When a free-standing (110) slab of monoclinic (P21/c) Hf0.5Zr0.5O2 with 8 cation layers (Hf and Zr in alternate planes, with 5 H2O taken up on each face per 38 Å² cell) is calculated with r²SCAN+rVV10 (remark: not checked against measurements; some molecules are loosely bound and turn easily; sensitive to the arrangement of H), the mean Bader charge of the cations in cation layer 7 from the higher-vacuum-level face is 2.67 e and the mean Bader charge of the cations in cation layer 8 from the higher-vacuum-level face is 2.68 e.